{"formula": "CuLaOSe", "sg": "P4/nmm, No. 129", "case": "Mg_Cu, in the growth that favours it most", "xc": "r²SCAN with HSE06 band edges", "remark": "further charges may be stable", "defect formation energy at the valence band maximum (q = +1) [eV]": 0.46, "defect formation energy at the valence band maximum (q = -1) [eV]": 4.92}
{"formula": "PbAg2O2", "sg": "C2/c, No. 15", "case": "(11-1) facet, terminated by a half layer of Ag, with PbO beneath, from the bulk band edges", "xc": "r2SCAN meta-GGA", "IP [eV]": 4.79}
{"formula": "β-Si3N4", "case": "C_Si-Hf_Si", "xc": "PBE0", "remark": "some electrons of C_Si–Hf_Si(-4) may be the host's own; C_Si–Hf_Si(-4) may not be converged", "(-4/-3) charge transition level above the VBM [eV]": 5.76}
{"formula": "rutile SnO2", "case": "N_O-N_O", "xc": "r2SCAN meta-GGA", "minimum energy found with respect to the nearest pair for charge -2 and defect–defect distance 4.12 Å [eV]": 0.00, "minimum energy found with respect to the nearest pair for charge -2 and defect–defect distance 4.13 Å [eV]": 0.07, "minimum energy found with respect to the nearest pair for charge -2 and defect–defect distance 4.71 Å [eV]": -0.02, "minimum energy found with respect to the nearest pair for charge -2 and defect–defect distance 4.76 Å [eV]": -0.01}
{"formula": "trigonal Y2O2S", "case": "H_i, in the growth that favours it most", "xc": "r²SCAN with HSE06 band edges", "remark": "further charges may be stable", "formation energy with the Fermi level at midgap [eV]": 1.63}
{"formula": "Co2K3F7", "sg": "C2, No. 5", "case": "(100) facet, F-terminated, with K beneath, from the bulk band edges", "xc": "r²SCAN+U", "IP [eV]": 4.73}
{"formula": "Co3YO6", "sg": "C2/m, No. 12", "case": "F_O, site 8j at 0.23 0.33 0.69", "xc": "r²SCAN with HSE06 band edges", "remark": "further charges may be stable", "(0/+1) charge transition level above the VBM [eV]": 2.56, "(0/+1) charge transition level below the CBM [eV]": 1.61, "(-1/0) charge transition level above the VBM [eV]": 3.04, "(-1/0) charge transition level below the CBM [eV]": 1.13}
{"formula": "Pr6N3S4Br", "sg": "Pnma, No. 62", "case": "(103) facet, terminated by Br (out of SBr), with PrS, PrBr, S, S (out of SBr) and S beneath, from the bulk band edges", "xc": "HSE06 hybrid DFT", "remark": "4f levels left out", "IP [eV]": 5.48}
{"formula": "monoclinic ZrO2", "sg": "P21/c", "case": "Ca on Zr's site next to interstitial H", "xc": "HSE06 hybrid DFT", "defect magnetic moment μ in the q = -1 state [Bohr magnetons]": 0, "defect magnetic moment μ in the q = -3 state [Bohr magnetons]": 0}
{"formula": "stannite CdAg2GeSe4", "case": "Co_Ge", "xc": "r²SCAN+rVV10 with HSE06 band edges", "zero-phonon line energy E_ZPL for capture of a hole by the defect with charge -1 [eV]": 0.51, "relaxation energy E_rel (hole capture, initial charge -1) [eV]": 0.07, "luminescence band maximum for radiative capture of a hole by the defect with charge -1 [eV]": 0.43, "luminescence band width at 300 K for capture of a hole by the defect with charge -1 [eV]": 0.14}
{"formula": "Ni2YP2", "sg": "I4/mmm, No. 139", "case": "(001) facet, terminated by a half layer of Y, with P beneath", "xc": "r2SCAN meta-GGA", "outward relaxation of surface Y atoms relative to the slab center [Å]": -0.25}
{"formula": "SnPdPr", "sg": "P-62m, No. 189", "case": "(10-10) facet, Pr-terminated, with Pd beneath", "xc": "r2SCAN meta-GGA", "isotropic surface stress f (tensile positive) [N/m]": 1.2}
{"formula": "CsNaMoO4·2H2O", "sg": "P212121", "case": "(101) surface, ending in O over Cs, from the bulk band edges", "xc": "HSE06 hybrid DFT", "IP [eV]": 7.20}
{"formula": "Li2Mg2(SO4)3", "sg": "Pbcn", "case": "Li vacancy, in the growth that favours it most", "xc": "r²SCAN with HSE06 band edges", "remark": "further charges may be stable", "formation energy with the Fermi level at midgap [eV]": -1.00}
{"formula": "AlLiCl4", "sg": "P21/c, No. 14", "case": "(010) facet, terminated by 2 Cl (out of AlCl3), with AlCl (out of AlCl3) and Cl beneath, from the bulk band edges", "xc": "HSE06 hybrid DFT", "IP [eV]": 9.10}
{"formula": "MnRhBi3", "sg": "Cmmm", "xc": "r²SCAN+rVV10", "theoretical monolayer energy gap [eV]": 0.00}